DFT results

Calculations on the copper vacancy at the aluminum/copper-terminated (20-1) face of CuAl in the C2/m structure (lowest-energy surface rearrangement found without enlarging the surface cell, lattice angle β = 125°) with r2SCAN (remark: not checked against measurements; this form of the face wouldn't be stable in equilibrium) yield a jump attempt frequency along [0-10] in Vineyard's harmonic transition state theory of 19 THz and a TS imaginary frequency, magnitude, [0-10] direction of 1.5 THz.
Calculations on the Si adatom on MnP-structured RhSi(101) with mixed Rh–Si termination (lowest-energy surface reconstruction found within the (1×1) cell) with r2SCAN (remark: not checked against measurements) yield a jump attempt frequency along [010] in Vineyard's harmonic transition state theory of 10 THz and a TS imaginary frequency, magnitude, [010] direction of 0.3 THz.
Calculations on an adsorbed Ta atom on Si-terminated Ta2Si(211) (CuAl2 type) (unreconstructed surface) with r2SCAN (remark: not checked against measurements; its lowest form is Ta on Si's site plus Si adatom; may include the magnetism of the slab's underside; another, rearranged cut of this plane is lower; this ideal face wouldn't be stable in equilibrium) yield a jump attempt frequency along [-111] in Vineyard's harmonic transition state theory of 13 THz and a TS imaginary frequency, magnitude, [-111] direction of 0.8 THz.